- H2MnO2 in C2/m, #12, +2% [100] uniaxial strain: LAK largest spin moment on one atom 4.557 μB [measured: unstrained H2MnO2 (trigonal, P-3m1): ordered moment = 4.9 μB (for Mn, 4.2 K)]
- SbTe4 in P4/mcc, #124: HSEsol computed band gap 0.0 eV